[PBEsol] Al3InSc2N6(10-10) surface (P31m), 14.8 Å thick layer: average distance from each atom to its closest neighbor = 1.926 Å, film thickness (nucleus to nucleus) = 13.50 Å, smallest interatomic separation = 1.819 Å
[PBE+D3(BJ)] PdTa2S6 (C2/m), sheet, layer count 1: average distance from each atom to its closest neighbor = 2.404 Å, thickness between the outermost atoms = 3.669 Å, length of lattice vector a = 3.250 Å, unit-cell parameter b = 18.11 Å
[PBE] t-tellurium(0001) surface, 5.9 Å thick layer (remark: doubtful): average distance from each atom to its closest neighbor = 3.090 Å, smallest interatomic separation = 3.090 Å
[r2SCAN] HfZnNa2O4(010) surface (C2/m), 7.8 Å thick layer: average distance from each atom to its closest neighbor = 2.076 Å, film thickness (nucleus to nucleus) = 6.699 Å, smallest interatomic separation = 1.948 Å
[PBEsol] ordered Ga0.5Al0.5Bi(11-20) surface (P3m1), 4.5 Å thick layer: average distance from each atom to its closest neighbor = 2.703 Å, film thickness (nucleus to nucleus) = 2.889 Å, smallest interatomic separation = 2.692 Å
[PBE] La2Sb(100) surface (I4/mmm), 7.0 Å thick layer: average distance from each atom to its closest neighbor = 3.306 Å, film thickness (nucleus to nucleus) = 5.869 Å, smallest interatomic separation = 3.263 Å
[PBEsol] ordered PbSe0.5Te0.5(11-20) surface (R-3m), 4.4 Å thick layer: average distance from each atom to its closest neighbor = 2.871 Å, film thickness (nucleus to nucleus) = 2.362 Å, smallest interatomic separation = 2.821 Å
[PBEsol] GaInBAs3(11-20) surface (P3m1), 5.8 Å thick layer: average distance from each atom to its closest neighbor = 2.254 Å, film thickness (nucleus to nucleus) = 4.953 Å, smallest interatomic separation = 1.778 Å